Calculated properties

r2SCAN meta-GGA gives orthorhombic Co₅Ta₃ (Cmcm) an average partial charge on tantalum by Bader partitioning of 1.13 e and an average partial charge on cobalt by Bader partitioning of -0.68 e.
r2SCAN meta-GGA gives orthorhombic ZnIrLa₂ (Amm2) a ⟨V_Bader⟩(La) of 24.8 Å^3, a ⟨V_Bader⟩(Ir) of 31.1 Å^3 and a ⟨V_Bader⟩(Zn) of 22.4 Å^3.